Within DD-r2SCANH with spin-orbit coupling, Ca7CdNb16O32 [Cm] is found to have a theoretical bandgap of 1.76 eV.